DFT results

Crystal; Space group; Method; Ideal switching field [MV/cm]
chalcopyrite Ga₀.₅Al₀.₅As; -; a symmetry test for polarity (on r2SCAN+rVV10's structure); 0
brownmillerite Sr₂Fe₂O₅; #46; a switching path (energies and Berry phases in r2SCAN+U+rVV10); 49.6